MACE-MPA-0 (machine-learned potential) gives cubic SrAlO3 (space group Pm-3m) a polycrystalline longitudinal sound velocity of 6.787 km/s, a transverse sound velocity v_t of the polycrystalline aggregate of 3.554 km/s and a Debye temperature from elastic constants of 524.3 K.

PET-MAD-S 1.6 (machine-learned potential) predicts that cubic NaCdP (space group F-43m) has a polycrystalline longitudinal sound velocity of 4.576 km/s, a transverse sound velocity v_t of the polycrystalline aggregate of 2.688 km/s and a Debye temperature from elastic constants of 319.0 K.

PET-OMAD-S (machine-learned potential) gives monoclinic In2Ga2Al3N7 (space group Cm) a polycrystalline longitudinal sound velocity of 7.248 km/s, a transverse sound velocity v_t of the polycrystalline aggregate of 3.969 km/s and a Debye temperature from elastic constants of 575.2 K.

GGA-PBEsol predicts that Mo4As3P (space group Pm) has a polycrystalline longitudinal sound velocity of 6.194 km/s, a transverse sound velocity v_t of the polycrystalline aggregate of 3.395 km/s and a Debye temperature from elastic constants of 452.5 K.